| crystal | symmetry | method | result |
|---|---|---|---|
| Na6SeO6 | R-3 | r2SCAN shifted to the HSE06 gap | direct absorption edge (α = 1 μm⁻¹) 3.66 eV; computed blueshift of the absorption onset from the bandgap 0.60 eV; direct absorption edge (α = 10 μm⁻¹) 4.20 eV; linear absorption coefficient (direct transitions, 589 nm) 0.00 per μm; ideal solar conversion efficiency of a 0.5 micron thick PV cell without phonon-assisted absorption 0.9 % |
| tetragonal YScSb | No. 139 | r2SCAN+rVV10 | density of states at the Fermi level 0.85 per eV per atom |
| orthorhombic Si2ON2 | No. 36 | r2SCAN with spin–orbit coupling | valence-band spin splitting 0.00 meV; conduction-band spin splitting 0.00 meV |
| monoclinic Ba2SrYSe4 | No. 10 | r2SCAN+rVV10 | unscreened Drude plasma frequency ħω_p 3.16 eV; minimum unscreened plasma energy over polarizations 3.00 eV; lowest-energy plasmon 1.38 eV; interband transition threshold 0.72 eV; photon-energy span of the clear window above the plasmon 1.91 eV; solar absorptance of an opaque sample 71 % |
| monoclinic Rb2PaI8 | No. 12 | r2SCAN+rVV10 | mean atomic volume 51.7 Å³/atom |
| orthorhombic CaPtGe2 | No. 71 | DFT-r2SCAN | calcium 3d density of states at the Fermi energy per eV per calcium atom 0.23; platinum 5d density of states at the Fermi energy per eV per platinum atom 0.19; germanium 4s density of states at the Fermi energy per eV per germanium atom 0.029; germanium 4p density of states at the Fermi energy per eV per germanium atom 0.29 |
| monoclinic RhSiTe | No. 14 | DFT-r2SCAN | energy above the convex hull 18 meV atom⁻¹; cohesion energy 4.68 eV atom⁻¹; mass density 7.43 g/cm3; formation enthalpy with spin-orbit coupling -0.545 eV atom⁻¹ |
| orthorhombic Mn3Ir | No. 59 | DFT-r2SCAN | (ρλ)_max (worst transport axis) 18.0 ×10⁻¹⁶ Ω m²; degree of transport spin polarisation -16 % |